Calculated properties

According to HSE06, B on Al's site next to O on N's site in wurtzite AlN (space group P63mc) (charge 0, spin 1/2, about Cs symmetry, nucleus: Al with 4 N at 1.89 to 1.92 Å, 3.11 Å from the atom with the most spin, mean of 2 alike) (remark: the isotropic part lacks core polarization) has a principal ²⁷Al hyperfine coupling of smallest magnitude of 20.7 MHz, a principal ²⁷Al hyperfine coupling of second-largest magnitude of 21.3 MHz and an aluminum-27 A-tensor principal value with the largest magnitude of 25.6 MHz.
According to HSE06, a pair made of a C-for-O substitution and a La-for-Al substitution in sapphire (Al2O3) (charge -1, spin 1/2, about C1 symmetry, nucleus: Al with 5 O at 1.89 to 2.04 Å and 1 C at 1.96 Å, 1.96 Å from the atom with the most spin) (remark: the isotropic part lacks core polarization) has a principal ²⁷Al hyperfine coupling of smallest magnitude of -21.4 MHz, a principal ²⁷Al hyperfine coupling of second-largest magnitude of -26.8 MHz and an aluminum-27 A-tensor principal value with the largest magnitude of -27.1 MHz.